Simulation summary

With PBEsol, we obtain for Sr2PtSeO6 (C2/m) (on the lattice of Sr2PtTeO6) an average nearest-neighbor distance ⟨d_NN⟩ of 1.991 Å and a ⟨d_NN⟩ (Se site, 6-fold coordination) of 1.844 Å.

With PBEsol, we obtain for CuGa2O4 (Fd-3m) (on the lattice of CuRh2O4) an average nearest-neighbor distance ⟨d_NN⟩ of 2.013 Å and a ⟨d_NN⟩ (Ga site, 6-fold coordination) of 2.023 Å.

Calculations on NbPtSSe3 (P3m1) (on the lattice of VPtSSe3) with PBE+D3(BJ) yield an average nearest-neighbor distance ⟨d_NN⟩ of 2.512 Å and a ⟨d_NN⟩ (Nb site, 6-fold coordination) of 2.563 Å.

Calculations on TaNbO5 (Pmn21) (+3% biaxial strain in the (001) plane, other dimensions held) with LDA yield an average nearest-neighbor distance ⟨d_NN⟩ of 1.888 Å, a minimum distance from Nb to its nearest neighbors of 1.790 Å and a maximum first-shell Nb–neighbour separation r_max of 2.199 Å.

With PBEsol, we obtain for rock-salt TiC (Fm-3m) (+2% uniaxial strain along [001], other dimensions held) an average nearest-neighbor distance ⟨d_NN⟩ of 2.149 Å, a minimum distance from Ti to its nearest neighbors of 2.149 Å and a maximum first-shell Ti–neighbour separation r_max of 2.192 Å.

Calculations on Ga2NAs (P3m1) (+2% uniaxial strain along [11-20], other dimensions held) with PBE yield an average nearest-neighbor distance ⟨d_NN⟩ of 2.120 Å, a minimum distance from As to its nearest neighbors of 2.382 Å and a maximum first-shell As–neighbour separation r_max of 2.508 Å.

Calculations on LaGdO2Se (P3m1) (on the lattice of LaGdO2S) with PBE yield an average nearest-neighbor distance ⟨d_NN⟩ of 2.448 Å and a ⟨d_NN⟩ (Se site, 12-fold coordination) of 3.218 Å.

Calculations on GeO2 (I-4m2) (+2% biaxial strain in the (100) plane, other dimensions held) with PBE yield an average nearest-neighbor distance ⟨d_NN⟩ of 1.782 Å, a minimum distance from O to its nearest neighbors of 1.779 Å and a maximum first-shell O–neighbour separation r_max of 1.788 Å.

With PBEsol, we obtain for a nanosheet of CoO2 (+3.2% uniaxial strain in its plane, at right angles to a shortest lattice vector, other dimensions held) an average nearest-neighbor distance ⟨d_NN⟩ of 1.865 Å, a height difference Δz between the highest and lowest atoms of 1.821 Å, a minimum distance from O to its nearest neighbors of 1.865 Å and a maximum first-shell O–neighbour separation r_max of 1.886 Å.

With PBE, we obtain for SrCaHf2O6 (I-42m) (on the lattice of SrCaTi2O6) an average nearest-neighbor distance ⟨d_NN⟩ of 2.076 Å and a ⟨d_NN⟩ (Hf site, 6-fold coordination) of 2.006 Å.

With PBE, we obtain for ordered Sn0.25Si0.25Ge0.5 (I-42d) (+2% uniaxial strain along [001], other dimensions held) an average nearest-neighbor distance ⟨d_NN⟩ of 2.517 Å, a minimum distance from Ge to its nearest neighbors of 2.460 Å and a maximum first-shell Ge–neighbour separation r_max of 2.685 Å.

Calculations on ordered Sn0.5Si0.5Se2 (C2) (-4.5% biaxial strain in the (010) plane, other dimensions held) with PBEsol yield an average nearest-neighbor distance ⟨d_NN⟩ of 2.341 Å, a minimum distance from Si to its nearest neighbors of 2.253 Å and a maximum first-shell Si–neighbour separation r_max of 2.291 Å.

With PBE, we obtain for Ba3ZrHf2O9 (Cmmm) (on the lattice of Ba3ZrTi2O9) an average nearest-neighbor distance ⟨d_NN⟩ of 2.209 Å and a ⟨d_NN⟩ (Hf site, 6-fold coordination) of 2.042 Å.

Calculations on CdIn4As4S (R3m) (on the lattice of CdGa4As4S) with r²SCAN yield an average nearest-neighbor distance ⟨d_NN⟩ of 2.454 Å and a ⟨d_NN⟩ (In site, 4-fold coordination) of 2.474 Å.

Calculations on TiFe3B4 (Pm) (on the lattice of MnFe3B4) with PBE yield an average nearest-neighbor distance ⟨d_NN⟩ of 1.942 Å and a ⟨d_NN⟩ (Ti site, 7-fold coordination) of 2.240 Å.

Calculations on SnPb3S4 (Pm-3m) (on the lattice of SnPb3Se4) with PBEsol yield an average nearest-neighbor distance ⟨d_NN⟩ of 3.030 Å and a ⟨d_NN⟩ (S site, 6-fold coordination) of 3.030 Å.